Calculated properties

When Al3Y5C4 [P4/mbm, tetragonal] (r2SCAN structure) is calculated with PBEsol + Boltzmann transport with a constant mean free path (remark: the same calculation in r2SCAN missed its lab check), the weak-field ordinary Hall coefficient at 295 K with the magnetic field along the a axis is -0.658 ×10⁻¹⁰ m³/C, the weak-field ordinary Hall constant at 295 K for a c-axis field (positive if hole-like) is -10.6 ×10⁻¹⁰ m³/C and the ordinary Hall effect (OHE) coefficient averaged over orientations at 295 K (weak field, negative for electrons) is -3.97 ×10⁻¹⁰ m³/C.
We ran r2SCAN + Boltzmann transport with a constant relaxation time on BaMo3Se3 [P63/m] (r2SCAN structure) (remark: this method missed its lab check on Hall coefficients for a constant mean free path; the mean Hall coefficient's sign depends on the scattering that is assumed; may not be converged; so anisotropic that a polycrystal's value can lie far from the mean) and found that its weak-field ordinary Hall coefficient at 295 K with the magnetic field along the a axis is -2.18 ×10⁻¹⁰ m³/C, its weak-field ordinary Hall constant at 295 K for a c-axis field (positive if hole-like) is 49.0 ×10⁻¹⁰ m³/C and its ordinary Hall effect (OHE) coefficient averaged over orientations at 295 K (weak field, negative for electrons) is 14.9 ×10⁻¹⁰ m³/C.
We ran LAK + Boltzmann transport with a constant relaxation time on HgMg2 [Pnma, orthorhombic] (r2SCAN structure, axes b < a < c) (remark: the same calculation in r2SCAN missed its lab check on Hall coefficients for a constant mean free path; the mean Hall coefficient's sign depends on the scattering that is assumed) and found that its weak-field ordinary Hall coefficient at 295 K with the magnetic field along the a axis is 2.10 ×10⁻¹⁰ m³/C, its low-field ordinary Hall constant at 295 K for a field applied along the b direction (positive if hole-like) is 0.216 ×10⁻¹⁰ m³/C, its weak-field ordinary Hall constant at 295 K for a c-axis field (positive if hole-like) is 2.34 ×10⁻¹⁰ m³/C and its ordinary Hall effect (OHE) coefficient averaged over orientations at 295 K (weak field, negative for electrons) is 1.55 ×10⁻¹⁰ m³/C.
We ran PBEsol + Boltzmann transport with a constant relaxation time on LaIr2Si2 [P4/nmm] (r2SCAN structure) (remark: the same calculation in r2SCAN missed its lab check on Hall coefficients for a constant mean free path; so anisotropic that a polycrystal's value can lie far from the mean) and found that its weak-field ordinary Hall coefficient at 295 K with the magnetic field along the a axis is 5.55 ×10⁻¹⁰ m³/C, its weak-field ordinary Hall constant at 295 K for a c-axis field (positive if hole-like) is 0.139 ×10⁻¹⁰ m³/C and its ordinary Hall effect (OHE) coefficient averaged over orientations at 295 K (weak field, negative for electrons) is 3.75 ×10⁻¹⁰ m³/C.
We ran LAK + Boltzmann transport with a constant mean free path on Ag2Sc [I4/mmm, tetragonal] (r2SCAN structure) (remark: the same calculation in r2SCAN missed its lab check; the mean Hall coefficient's sign depends on the scattering that is assumed) and found that its weak-field ordinary Hall coefficient at 295 K with the magnetic field along the a axis is -1.67 ×10⁻¹⁰ m³/C, its weak-field ordinary Hall constant at 295 K for a c-axis field (positive if hole-like) is 3.24 ×10⁻¹⁰ m³/C and its ordinary Hall effect (OHE) coefficient averaged over orientations at 295 K (weak field, negative for electrons) is -0.031 ×10⁻¹⁰ m³/C.
When IrTiSi [Pnma, orthorhombic] (r2SCAN structure, axes b < a < c) is calculated with HSE06 + Boltzmann transport with a constant mean free path (remark: the same calculation in r2SCAN missed its lab check; a component's sign depends on the scattering that is assumed), the weak-field ordinary Hall coefficient at 295 K with the magnetic field along the a axis is -1.33 ×10⁻¹⁰ m³/C, the low-field ordinary Hall constant at 295 K for a field applied along the b direction (positive if hole-like) is 0.008 ×10⁻¹⁰ m³/C, the weak-field ordinary Hall constant at 295 K for a c-axis field (positive if hole-like) is -0.888 ×10⁻¹⁰ m³/C and the ordinary Hall effect (OHE) coefficient averaged over orientations at 295 K (weak field, negative for electrons) is -0.736 ×10⁻¹⁰ m³/C.
We ran LAK + Boltzmann transport with a constant relaxation time on LiIrGa2 [Fm-3m] (r2SCAN structure) (remark: the same calculation in r2SCAN missed its lab check on Hall coefficients for a constant mean free path) and found that its weak-field ordinary Hall coefficient at 295 K is 1.11 ×10⁻¹⁰ m³/C.
When cubic Laves phase LaAl2 [Fd-3m, cubic] (r2SCAN structure) is calculated with HSE06 + Boltzmann transport with a constant relaxation time (remark: the same calculation in r2SCAN missed its lab check on Hall coefficients for a constant mean free path), the weak-field ordinary Hall coefficient at 295 K is 3.57 ×10⁻¹⁰ m³/C.
When half-Heusler PtMgSb (r2SCAN structure) is calculated with LAK + Boltzmann transport with a constant mean free path (remark: the same calculation in r2SCAN missed its lab check), the weak-field ordinary Hall coefficient at 295 K is 2.55 ×10⁻¹⁰ m³/C.
When PdHf2 [Fd-3m, cubic] (r2SCAN structure) is calculated with r2SCAN+SOC + Boltzmann transport with a constant mean free path (remark: the same calculation in r2SCAN missed its lab check; it has a gap, or nearly one, in some functional, so may be no metal), the weak-field ordinary Hall coefficient at 295 K is 5.58 ×10⁻¹⁰ m³/C.
When OsNb2B2 [P4/mnc, tetragonal] (r2SCAN structure) is calculated with LAK + Boltzmann transport with a constant mean free path (remark: the same calculation in r2SCAN missed its lab check), the weak-field ordinary Hall coefficient at 295 K with the magnetic field along the a axis is 5.35 ×10⁻¹⁰ m³/C, the weak-field ordinary Hall constant at 295 K for a c-axis field (positive if hole-like) is -7.13 ×10⁻¹⁰ m³/C and the ordinary Hall effect (OHE) coefficient averaged over orientations at 295 K (weak field, negative for electrons) is 1.19 ×10⁻¹⁰ m³/C.
When A15 GaNb3 (r2SCAN structure) is calculated with LAK + Boltzmann transport with a constant relaxation time (remark: the same calculation in r2SCAN missed its lab check on Hall coefficients for a constant mean free path; the lattice has imaginary phonons at 295 K in one or more functionals; the mean Hall coefficient's sign depends on the scattering that is assumed), the weak-field ordinary Hall coefficient at 295 K is 0.898 ×10⁻¹⁰ m³/C.
We ran HSE06 + Boltzmann transport with a constant relaxation time on filled skutterudite Os4LaP12 (r2SCAN structure) (remark: the same calculation in r2SCAN missed its lab check on Hall coefficients for a constant mean free path) and found that its weak-field ordinary Hall coefficient at 295 K is 13.8 ×10⁻¹⁰ m³/C.
We ran HSE06 + Boltzmann transport with a constant mean free path on AlNi4Zr5 [P4/m, tetragonal] (r2SCAN structure) (remark: the same calculation in r2SCAN missed its lab check) and found that its weak-field ordinary Hall coefficient at 295 K with the magnetic field along the a axis is 6.01 ×10⁻¹⁰ m³/C, its weak-field ordinary Hall constant at 295 K for a c-axis field (positive if hole-like) is 2.50 ×10⁻¹⁰ m³/C and its ordinary Hall effect (OHE) coefficient averaged over orientations at 295 K (weak field, negative for electrons) is 4.84 ×10⁻¹⁰ m³/C.
We ran PBEsol + Boltzmann transport with a constant mean free path on LuNiAl [P-62m] (r2SCAN structure) (remark: the same calculation in r2SCAN missed its lab check; a component's sign depends on the scattering that is assumed; so anisotropic that a polycrystal's value can lie far from the mean) and found that its weak-field ordinary Hall coefficient at 295 K with the magnetic field along the a axis is 1.52 ×10⁻¹⁰ m³/C, its weak-field ordinary Hall constant at 295 K for a c-axis field (positive if hole-like) is 0.807 ×10⁻¹⁰ m³/C and its ordinary Hall effect (OHE) coefficient averaged over orientations at 295 K (weak field, negative for electrons) is 1.28 ×10⁻¹⁰ m³/C.
When BiPd [P63/mmc, hexagonal] (r2SCAN structure) is calculated with HSE06 + Boltzmann transport with a constant relaxation time (remark: the same calculation in r2SCAN missed its lab check on Hall coefficients for a constant mean free path), the weak-field ordinary Hall coefficient at 295 K with the magnetic field along the a axis is -0.879 ×10⁻¹⁰ m³/C, the weak-field ordinary Hall constant at 295 K for a c-axis field (positive if hole-like) is -1.49 ×10⁻¹⁰ m³/C and the ordinary Hall effect (OHE) coefficient averaged over orientations at 295 K (weak field, negative for electrons) is -1.08 ×10⁻¹⁰ m³/C.